{"compound": "Sr4PBiO", "space_group": "I4mm", "method": "PBE0", "computed lowest direct bandgap [eV]": 2.431}
{"compound": "Y2MnPt9", "space_group": "I4/mmm", "method": "PET-OMat-S (machine-learned potential)", "remark": "not the ground state", "Voigt–Reuss–Hill shear modulus [GPa]": 33.53, "Hill-averaged Young's modulus [GPa]": 94.10, "C11 [GPa]": 236.2, "C12 [GPa]": 113.4, "C13 [GPa]": 131.6, "C33 [GPa]": 230.9}
{"compound": "Zn4InPbSi2As8", "space_group": "Amm2", "system": "+2% strain along [010], no Poisson relaxation", "method": "LDA", "D(E) averaged from about 0.4 eV below to about 0.4 eV above EF [states/eV per atom]": 0.318}
{"compound": "Be2Si2NAs3", "space_group": "C2", "method": "r2SCAN", "V/N [Å³ per atom]": 15.6}
{"compound": "Ti6Y2N", "space_group": "P-3m1", "system": "external pressure of 4.5 GPa", "method": "r²SCAN+SOC", "V/N [Å³ per atom]": 18.0}
{"compound": "C6H5FN2S2", "space_group": "P21/c", "method": "HSE06+D3", "volumetric mass density [g/cc]": 1.671, "average distance from each atom to its closest neighbor [Å]": 1.250, "a [Å]": 5.840, "lattice constant b [Å]": 17.70, "lattice constant c [Å]": 7.374, "∠(a, c) of the conventional cell [deg]": 101.1}
{"compound": "Ta3Ni", "space_group": "Pm-3n", "method": "PBEsol", "remark": "without LO-TO splitting", "maximum zone-center phonon frequency (no LO-TO splitting) [1/cm]": 271}
{"compound": "CdHgZn2S4", "space_group": "I-42m", "method": "Stillinger-Weber (force field)", "V/N [Å³ per atom]": 22.2}
{"compound": "ScAg3As2O8", "space_group": "C2/m", "system": "+1.6% biaxial strain in the (100) plane", "method": "PBEsol", "V/N [Å³ per atom]": 13.4}
{"compound": "Cu2CdSiTe4", "space_group": "Aem2", "method": "B3PW91", "remark": "doubtful: it includes the strain energy of another functional's geometry", "energy per atom referenced to the I-42m atomic arrangement [meV atom⁻¹]": 24.06}
{"compound": "LaYFe2CSi2", "space_group": "Cm", "system": "+2.4% [010] uniaxial strain", "method": "HSE06", "computed bandgap energy [eV]": 0.00}
{"compound": "VRu", "space_group": "Imma", "method": "PBEsol", "polycrystalline P-wave velocity [km s⁻¹]": 6.658, "aggregate shear-wave velocity VS [km s⁻¹]": 3.491, "θD^el [K]": 493.4}